Calculated properties

alpha-cristobalite SiO2 (101) (fluorine coverage: 4.9 atoms/nm²), recoil ejection of SiF from the surface, kick 50° from the outward normal at a random open azimuth to the group SiF as a whole, which has 3 Si-O bonds to the surface and whose Si lies 1.45 Å below the highest atom, 1.63 nm² cell at 0 K, one trajectory after a recoil of 29.55 eV | r2SCAN molecular dynamics | Δz of SiF at 7.44 fs 0.51 Å | Δz of SiF at 17.27 fs 1.05 Å | Δz of SiF at 28.75 fs 1.54 Å | Δz of SiF at 40.65 fs 2.00 Å | Δz of SiF at 55.91 fs 2.54 Å | Δz of SiF at 71.71 fs 3.02 Å
V_P near the interface of pseudomorphic In0.5Ga0.5As on InP(001), 2.3 Å inside the InP layer from interface no. 1, 4-fold In coordination | hybrid DFT (HSE06) (remark: one site in one model; a metastable level; this method missed its lab check; includes rebonding) | vertical CTL from q = 0 to q = -1 with respect to the In0.5Ga0.5As VBM 0.97 eV | reorganisation energy released in charge state -1 after vertical charge transition from 0 0.46 eV | vertical CTL from q = -1 to q = 0 with respect to the In0.5Ga0.5As VBM 0.13 eV | reorganisation energy released in charge state 0 after vertical charge transition from -1 0.38 eV | mass-weighted structural difference between the equilibrium geometries in charge states 0 and -1 14.2 amu^½ Å
CH3I adsorbed on the (110) facet of tetragonal-phase MoSi2 terminated by molybdenum and silicon | optB88-vdW//rev-vdW-DF2 (remark: the same calculation in rev-vdW-DF2 missed its lab check) | adsorption energy (negative values indicate binding) -1.05 eV | formation energy E_f with respect to gaseous CH4, HI and H2 -0.42 eV
niobium diffusion along the Σ5 (210)[001] symmetric tilt grain boundary in fcc rhodium | DFT (r2SCAN) (remark: this method missed its lab check) | segregation energy from the Rh lattice interior, most stable bulk site as reference (negative = stable segregation) -0.10 eV
gallium(III) arsenide (GaAs), substitutional Se impurity at the As site neighboring the Ga vacancy (Se(As)–V(Ga)), charge 0, spin 1, about Cs symmetry, nucleus: As with 3 Ga at 2.44 to 2.46 Å, with the most spin, mean of 2 alike | PBEsol on HSE06 geometries (remark: the ground state is unsure) | ⁷⁵As nuclear quadrupole coupling constant 22.9 MHz | net spin within the atom's Voronoi cell 0.303 electrons
bare AlN(10-10), O atom (in C5H2F5O2; bonded to H and C, and to Al of the surface; donating an H bond to O) of reacted hexafluoroacetylacetone (enol) (split into C5H2F5O2 (on Al and N) and F (on Al)), coverage 1.08 per nm² | HSE06 ΔSCF on r2SCAN+rVV10 geometries (remark: its lab check passed, but had no case like this; other products may be lower) | O 1s binding energy (referenced to the vacuum level of the adsorbate-free surface, calibrated to one measured line) 539.39 eV
NbC (space group Fm-3m), in tension along [111], other stresses relaxed | DFT (r2SCAN) (remark: past the first instability in r2SCAN) | lowest normal-mode frequency of a small supercell at tensile strain ε = 12.5% (centre-of-mass translations omitted, negative for an unstable mode) -1.29 THz | lowest normal-mode frequency of a small supercell at tensile strain ε = 15% (centre-of-mass translations omitted, negative for an unstable mode) -2.34 THz | lowest normal-mode frequency of a small supercell at tensile strain ε = 17.5% (centre-of-mass translations omitted, negative for an unstable mode) -3.06 THz | lowest normal-mode frequency of a small supercell at tensile strain ε = 27.5% (centre-of-mass translations omitted, negative for an unstable mode) -5.82 THz
gaseous TiF4(NH3), name: amminetetrafluorotitanium | binary-encounter-Bethe (BEB) theory on G0W0 levels//ωB97X-D3(BJ) (remark: not checked against measurements) | total electron impact ionisation cross-section at 200 eV 9.93 Å² | total electron impact ionisation cross-section at 500 eV 6.50 Å² | total electron impact ionisation cross-section at 1000 eV 4.12 Å²
HCOOH(ads) → HCO(ads) + OH(ads) on EtCp-precovered Mo(110) (2.3 (EtCp) per nm²), supercell area of 1.75 nm² | RPBE//rev-vdW-DF2 (remark: any barrier to entering the layer is left out) | apparent activation energy relative to the gas-phase reactant 0.57 eV
5-fold site on the GaF3(01-12) surface, ligand transfer F* + AlCl(CH3)2 → Cl* + AlF(CH3)2, which hands Cl to a top Ga atom (originally bonded to 5 F), 2.01 nm² supercell | RPBE//r2SCAN+rVV10 (remark: not checked against measurements; the ligand ends on another atom) | ΔE_reaction, most strongly bound state found to noninteracting products 1.36 eV
amorphous InZnO_x (In/Zn = 1/2), O atom (bonded to 2 In and 2 Zn; to 2 In and 3 Zn without the defect; 3.31 Å from the defect) at an O vacancy with one H 2.4 Å away (charge -1; as H on metal; the missing O was bonded to 2 In and 2 Zn; the metals nearest to the vacant site are In at 1.8 Å, Zn at 2.2 Å, In at 2.4 Å, Zn at 2.4 Å and Zn at 3.5 Å) | HSE06 on r2SCAN geometries (remark: such values missed their lab check; a learned potential made the glass; it may ionize in a larger cell; metals trap two of the electrons, and in HSE06 such forms are almost never as stable as charge +1) | ¹⁷O C_Q 3.15 MHz
reaction HI* + O* → OH* + I* on Cu(111) | r2SCAN+rVV10//rev-vdW-DF2 (remark: the same calculation in rev-vdW-DF2 missed its lab check; probably too high; no saddle, as the path falls straight to the products; the top lies below the separated reactants or products) | maximum energy along the proposed reaction path, relative to the separately adsorbed reactants -0.13 eV
hydrogen-passivated germanium (110) surface, reaction H* + H* → H2(g) (recombinative desorption) at two top atoms that face each other across a trough (Ge-H and Ge-H), 1.36 nm² supercell | RPBE//r2SCAN+rVV10 (remark: not checked against measurements) | energy of reaction to the separated products 1.26 eV | reaction energy with products still adsorbed 1.27 eV | desorption energy of the gaseous product -0.01 eV
GeO2 on Ge(001), Ge atom (bonded to 4 Ge at 2.43 to 2.48 Å; 3.3 Å from the defect's centre; 5.0 Å into the Ge from the interface) at interstitial H (charge +1; 7.3 Å into the Ge from the interface) in a stack | PBEsol ΔSCF on HSE06 geometries (remark: atoms' shifts narrowly missed their lab check; one small model of the interface) | Ge 2p core-level shift relative to the mean binding energy inside defect-free Ge 0.29 eV | Ge 2p initial-state shift with respect to the average binding energy in the interior of the germanium without the defect 0.30 eV | Ge 2p final-state shift, referenced to the mean peak position in the interior of the pristine Ge -0.01 eV
zinc(II) oxide (ZnO), substitutional Cu impurity at the Zn site neighboring a substitutional S impurity at the O site (Cu(Zn)–S(O)), charge +1, spin 1, about Cs symmetry, nucleus: S with 1 Cu at 2.24 Å and 3 Zn at 2.29 Å, part of the defect, 2.24 Å from the atom with the most spin | hybrid DFT (HSE06) | ³³S nuclear quadrupole coupling constant -25.1 MHz | quadrupolar asymmetry parameter η_Q 0.04 | net spin within the atom's Voronoi cell 0.381 electrons | PAW-sphere s spin population of the atom 0.012 electrons | N_p↑ − N_p↓ in the atom's PAW sphere 0.257 electrons | integrated d spin density inside the atomic PAW sphere -0.002 electrons
amorphous InGaO_x (In/Ga = 1/5), In atom (neighbours O at 2.05, 2.09, 2.13, 2.18, 2.30 and 2.36 Å; nearest metal Ga at 2.99 Å; 2.71 Å from the defect) at an O vacancy with one H 3.1 Å away (charge 0; as a hydroxyl; the missing O was bonded to 1 In and 2 Ga; the metals nearest to the vacant site are Ga at 1.5 Å, Ga at 1.5 Å, Ga at 3.0 Å, In at 3.0 Å and In at 3.4 Å) | HSE06 on r2SCAN geometries (remark: a learned potential made the glass; this form is never the stable one in HSE06) | integrated s spin density within the atom's PAW sphere 0.002 electrons | n_p↑ − n_p↓ within the atomic PAW sphere 0.001 electrons | on-site d spin population (PAW sphere) 0.001 electrons